DFT results

(40-1)-oriented Rb₂Zn₃O₄ surface (C2/c, no. 15); r2SCAN+rVV10; surface energy 0.8 J m-2